| crystal | space group | case | theory | remark | result |
|---|---|---|---|---|---|
| strontium diazenide | I4/mmm, no. 139 | neutral Hᵢ, 24-atom cell | r2SCAN+D3(BJ) | - | density of states N(E) averaged over approximately E_F ± 0.4 eV 0.495 states/eV per atom |
| TaWS₂Se₂ | P3m1, no. 156 | - | rev-vdW-DF2 | - | density of states N(E) averaged over approximately E_F ± 0.4 eV 0.371 states/eV per atom |
| TiVSi4 | P21/m | - | PBEsol | - | density of states N(E) averaged over approximately E_F ± 0.4 eV 0.502 states/eV per atom |
| IrCo₃ | P6̄m2, no. 187 | Mn_Ir, 25% Mn | PBEsol | - | density of states N(E) averaged over approximately E_F ± 0.4 eV 1.234 states/eV per atom; spin polarization near the Fermi level -8.80 %; total magnetization of the cell 20.28 μB |
| PtPdSi | I4̄m2, no. 119 | neutral Oᵢ, under +3% of biaxial strain in the (001) plane, 24-atom cell | PBE | - | density of states N(E) averaged over approximately E_F ± 0.4 eV 0.341 states/eV per atom |
| TaMoN2 | P3m1 | C substituting for N (site 4 of 4), 25% C | r2SCAN | doubtful: the average over energy may be far from the value at the Fermi level itself, and can even change the other way | density of states N(E) averaged over approximately E_F ± 0.4 eV 0.362 states/eV per atom |
| Pt₃CuAl₄ | R3, no. 146 | - | r2SCAN | doubtful | density of states N(E) averaged over approximately E_F ± 0.4 eV 0.211 states/eV per atom |
| β-molybdenum diboride | - | - | BLYP | - | density of states N(E) averaged over approximately E_F ± 0.4 eV 0.293 states/eV per atom |